* MgZnO2 (R3m): r²SCAN+D4 (remark: doubtful: it includes the strain energy of another functional's geometry) E_form -2.3 eV atom⁻¹
* orthorhombic TaMoNiGa5 intermetallic (Pmm2): DFT (LDA) (remark: doubtful: it includes the strain energy of another functional's geometry) E_form -0.2 eV atom⁻¹
* Zr4Si4Te2SeS (Aem2): DFT-r2SCAN (remark: doubtful: it includes the strain energy of another functional's geometry) E_form -1.0 eV atom⁻¹
* orthorhombic TiCu3 intermetallic (Pmmn): DFT-PBEsol E_form -0.1 eV atom⁻¹
* tetragonal Nb2MnIn intermetallic (P4/mmm): MACE-MPA-0 (machine-learned potential) E_form 0.0 eV atom⁻¹
* orthorhombic TiNbNi2Cu intermetallic (Ama2): DFT-PBEsol E_form -0.2 eV atom⁻¹
* orthorhombic FeBi2O6 (iron bismuth oxide) (Pnnm): DFT-PBEsol E_form -1.2 eV atom⁻¹
* rhombohedral CsRb3Gd4Se8 (cesium rubidium gadolinium selenide) (R-3m): DFT-r2SCAN E_form -2.0 eV atom⁻¹